Simulation summary

Ba3LaIn4 (P4/mmm) by r2SCAN meta-GGA -> mass per unit volume 5.70 g/cm3, formation energy with respect to competing phases 50 meV atom⁻¹, cohesive energy per atom 3.00 eV atom⁻¹, density of states at the Fermi energy 0.44 per eV per atom
Sb₃Te₄ (R-3m, no. 166) by r2SCAN+D4 -> mass per unit volume 6.45 g/cm3, formation energy with respect to competing phases 67 meV atom⁻¹, density of states at the Fermi energy 0.51 per eV per atom
SmSI-type hafnium nitride chloride by r2SCAN+D4 -> mass per unit volume 7.35 g/cm3, formation energy with respect to competing phases -158 meV atom⁻¹
L12 InNi₃ by DFT (PBEsol) -> mass per unit volume 9.67 g/cm3, formation energy with respect to competing phases 41 meV atom⁻¹, density of states at the Fermi energy 1.02 per eV per atom
Ag₃Pr₂CsTe₅ (Cmcm, no. 63) by r2SCAN+rVV10 -> mass per unit volume 6.45 g/cm3, formation energy with respect to competing phases -12 meV atom⁻¹
W₈Ta₇Mg (P-43m, no. 215), non-spin-polarized by r2SCAN meta-GGA -> mass per unit volume 17.05 g/cm3, cohesive energy per atom 7.53 eV atom⁻¹, density of states at the Fermi energy 0.567 per eV per atom
Ta₃LuO₉ (Pnma, no. 62) by r2SCAN meta-GGA -> mass per unit volume 9.61 g/cm3, formation energy with respect to competing phases 21 meV atom⁻¹, cohesive energy per atom 7.41 eV atom⁻¹
Sr₂RhO₄ (distrontium rhodate) (I4₁/acd, no. 142) by r2SCAN meta-GGA -> mass per unit volume 5.93 g/cm3, formation energy with respect to competing phases -17 meV atom⁻¹, cohesive energy per atom 5.13 eV atom⁻¹, density of states at the Fermi energy 0.37 per eV per atom
Ta₅HfC₆ (C2/m, no. 12) by r2SCAN meta-GGA -> mass per unit volume 14.15 g/cm3, formation energy with respect to competing phases -2 meV atom⁻¹, cohesive energy per atom 8.42 eV atom⁻¹, density of states at the Fermi energy 0.29 per eV per atom
GdCuW2O8 (P-1) by r2SCAN+U -> mass per unit volume 7.89 g/cm3, formation energy with respect to competing phases 23 meV atom⁻¹
FeV₁₅C₈ (Cm, no. 8) by r2SCAN meta-GGA -> mass per unit volume 5.93 g/cm3, formation energy with respect to competing phases 60 meV atom⁻¹, cohesive energy per atom 6.15 eV atom⁻¹, density of states at the Fermi energy 0.43 per eV per atom
MgCd4O5 (I-4) by r2SCAN meta-GGA -> mass per unit volume 6.02 g/cm3, formation energy with respect to competing phases 102 meV atom⁻¹, cohesive energy per atom 3.52 eV atom⁻¹
NiGe₈Si₅₆ (P-43m, no. 215), non-spin-polarized by r2SCAN meta-GGA -> mass per unit volume 2.81 g/cm3, cohesive energy per atom 4.55 eV atom⁻¹
CdCs₂Te₂ (Ibam, no. 72) by r2SCAN+rVV10 -> mass per unit volume 4.69 g/cm3, formation energy with respect to competing phases -42 meV atom⁻¹, cohesive energy per atom 2.67 eV atom⁻¹
Mo₂Si (I4/mcm, no. 140) by DFT (PBEsol) -> mass per unit volume 8.55 g/cm3, formation energy with respect to competing phases 72 meV atom⁻¹, density of states at the Fermi energy 0.79 per eV per atom
TaCuGa2 (P4/mmm) by r2SCAN meta-GGA -> mass per unit volume 10.95 g/cm3, formation energy with respect to competing phases 41 meV atom⁻¹, cohesive energy per atom 4.58 eV atom⁻¹, density of states at the Fermi energy 0.20 per eV per atom
orthorhombic perovskite GaHoO₃ by DFT (PBEsol) -> mass per unit volume 8.69 g/cm3, formation energy with respect to competing phases 22 meV atom⁻¹
Sn₃InCa₃ (P-1, no. 2) by r2SCAN+rVV10 -> mass per unit volume 4.84 g/cm3, formation energy with respect to competing phases 32 meV atom⁻¹, cohesive energy per atom 3.47 eV atom⁻¹, density of states at the Fermi energy 0.39 per eV per atom
Bi₃₂PbCa₁₅O₆₄ (C2/m, no. 12) by r2SCAN+rVV10 -> mass per unit volume 7.43 g/cm3, formation energy with respect to competing phases 31 meV atom⁻¹, cohesive energy per atom 4.53 eV atom⁻¹
Rh₂BaGe₄S₆ (Pbca, no. 61) by r2SCAN meta-GGA -> mass per unit volume 5.27 g/cm3, formation energy with respect to competing phases 13 meV atom⁻¹, cohesive energy per atom 4.43 eV atom⁻¹; vs lab value: Rh2BaGe4S6 (orthorhombic): density 5.36 g/cm³ (calculated from X-ray cell)
Hg₃Rb₂Br₈ (C2/m, no. 12) by r2SCAN+rVV10 -> mass per unit volume 4.98 g/cm3, formation energy with respect to competing phases 41 meV atom⁻¹, cohesive energy per atom 2.19 eV atom⁻¹
fcc neodymium by r2SCAN meta-GGA -> mass per unit volume 6.75 g/cm3, formation energy with respect to competing phases 12 meV atom⁻¹, density of states at the Fermi energy 1.32 per eV per atom; vs lab value: Nd (P63/mmc): density 7.008 g/cm³ (298 K)
TiLi₄S₄ (I-42m, no. 121) by r2SCAN+rVV10 -> mass per unit volume 1.87 g/cm3, formation energy with respect to competing phases 58 meV atom⁻¹, cohesive energy per atom 4.12 eV atom⁻¹
Ga₃GeAs₄ (I-42m, no. 121) by r2SCAN+rVV10 -> mass per unit volume 5.17 g/cm3, formation energy with respect to competing phases 117 meV atom⁻¹, cohesive energy per atom 3.40 eV atom⁻¹, density of states at the Fermi energy 0.30 per eV per atom